Calculated properties

crystal; symmetry; case; theory; theoretical smallest direct gap [eV]; observed
zinc-blende GaN; F-43m; (110) surface, 9.7 Å film; HSE06; 2.689; bulk GaN (cubic, F-43m): band gap 3.3 eV
Sb₆SSe₄Te₄; Cm, monoclinic; atomically thin sheet, 1 ML; HSE06@PBE; 1.310; -
Cd2PI; P3m1; -; PBE0@PBE; 1.522; -
ordered Ge₀.₂₅Si₀.₇₅(112̄0) surface; R3m, rhombohedral; 7.8 Å layer with hydrogen surface passivation; HSE06@PBE; 1.829; -